Crystal; Symmetry; System; Theory; Average volume per atom [A^3/atom]
Zn2CuAl3; P-3m1; -; LDA; 14
Hg3SSe2; P3m1; -; GAM; 31
BaNiSn3; I4mm; -; HSE06; 25
ScCoNiB2; I-4m2; -; PBEsol; 10
SnGeAs2Se2; Pnna; -; PET-OMat-S+D3(BJ) (machine-learned potential); 27
TiPd5Si4; P4/mmm; -; r2SCAN; 14
Pd2Ni3In3; P-62m; -; PET-OMat-S (machine-learned potential); 17
RbIF; I4/mmm; -; PET-MAD-S 1.6 (machine-learned potential); 30
AlB2N3; P-4m2; at 4.5 GPa; r2SCAN; 7
ordered W0.5Mo0.5Si1.75Ge0.25; I4mm; at 1.5 GPa; r²SCAN+SOC; 13
CrTiSiC3; P3m1; -; HISS; 11
Hf2C; R-3m; -; mBEEF; 16
Sr2MgZnN; P4/mmm; -; r2SCAN; 24
HfPd3Au2; Cmmm; -; r2SCAN; 16
Fe3CoNi2Zn2N2; Fmmm; -; r2SCAN; 11
Y4CNS2; P2/m; -; r2SCAN; 18
C3BrN; P21/m; at 2 GPa; SCAN+rVV10; 16
Be2Si2PAs3; C2; -; HSE06; 18
RhNiCuIn; F-43m; -; PBEsol; 14
Mg3V2O8; Cmce; +0.5% biaxial strain in the (001) plane; PBEsol; 11
MnGa; P213; at 15 GPa; HSEsol; 13
Ca3IrAl3Si2; P-62m; -; r2SCAN; 20
HfRuSn; F-43m; -; vdW-DF3-opt1; 21
BaZn2GaSi; I4mm; -; PET-OMat-S (machine-learned potential); 22